DFT results

[r2SCAN with HSE06 band edges] Cu3P4S3Br3 (Pnma), F on Br's site, site 8d at 0.2 0.05 0.84, in equilibrium with the phases into which the crystal would decompose: defect formation enthalpy with the Fermi energy at midgap = 1.53 eV
[r2SCAN with HSE06 band edges] Ba2P2TeO9 (P-1), point defect N_O, Wyckoff 2i, x = 0.47, y = 0.7, z = 0.81, growth conditions giving the defect its lowest formation energy: defect formation enthalpy with the Fermi energy at midgap = 3.02 eV
[r2SCAN with HSE06 band edges] RhSbSe (P213), point defect S_Se, at the chemical potential limit most favorable to the defect: defect formation enthalpy with the Fermi energy at midgap = 0.12 eV
[r2SCAN+rVV10 with HSE06 band edges] 1T-HfS2 (P-3m1), Ta on Hf's site, in the growth that favours it most: defect formation enthalpy with the Fermi energy at midgap = 0.20 eV
[r2SCAN+rVV10 with HSE06 band edges] Tl4SiS4 (Cc), point defect Se_S, at (0.35, 0.35, 0.63) on Wyckoff site 4a, growth optimized to form this defect (remark: further charges may be stable): defect formation enthalpy with the Fermi energy at midgap = -0.01 eV
[r2SCAN+rVV10 with HSE06 band edges] Sb2Te3 (C2/m), I on Te's site, site 4i at 0.43 0 0.14, in the growth that favours it most: defect formation enthalpy with the Fermi energy at midgap = 0.87 eV
[r2SCAN with HSE06 band edges] Ca2B6O11 (P21/c), Li on Ca's site, site 4e at 0.42 0.16 0.64, in the growth that favours it most (remark: further charges may be stable): defect formation enthalpy with the Fermi energy at midgap = -0.53 eV
[r2SCAN+rVV10 with HSE06 band edges] BiAuO3 (Pnma), point defect V_O, Wyckoff position 8d at (0.12, 0.55, 0.69), chemical potentials set by the host's decomposition phases (remark: further charges may be stable): defect formation enthalpy with the Fermi energy at midgap = 1.58 eV
[r2SCAN with HSE06 band edges] ZnInGaO4 (R3m), Y on Ga's site, in the growth that favours it most: defect formation enthalpy with the Fermi energy at midgap = 1.20 eV
[r2SCAN+rVV10 with HSE06 band edges] Sr2ZnSbP (P21/m), point defect C_Sb, at the chemical potential limit most favorable to the defect: defect formation enthalpy with the Fermi energy at midgap = 3.35 eV
[r2SCAN with HSE06 band edges] La4Si2O7S3 (I41/amd), point defect Al_Si, at the chemical potential limit most favorable to the defect (remark: further charges may be stable): defect formation enthalpy with the Fermi energy at midgap = -0.59 eV
[r2SCAN with HSE06 band edges] K3Cd2SbO6 (C2/m), point defect Si_Sb, at the chemical potential limit most favorable to the defect (remark: further charges may be stable): defect formation enthalpy with the Fermi energy at midgap = 3.61 eV
[r2SCAN with HSE06 band edges] RbNaZn2P2 (P-3m1), point defect Rb_Na, at the chemical potential limit most favorable to the defect: defect formation enthalpy with the Fermi energy at midgap = 0.80 eV
[r2SCAN with HSE06 band edges] FeAs4 (C2221), point defect Se_As, Wyckoff 8c, x = 0.18, y = 0.19, z = 0.62, in the chemical potential limit that most favors the defect: defect formation enthalpy with the Fermi energy at midgap = 0.56 eV
[r2SCAN with HSE06 band edges] AlSiP3 (Pnma), point defect Se_P, Wyckoff 4c, x = 0.11, y = 0.25, z = 0.09, in the chemical potential limit that most favors the defect: defect formation enthalpy with the Fermi energy at midgap = 0.54 eV
[r2SCAN with HSE06 band edges] Nb2Pd3Se8 (Pbam), point defect Se_i, at the chemical potential limit most favorable to the defect (remark: further charges may be stable): defect formation enthalpy with the Fermi energy at midgap = 1.07 eV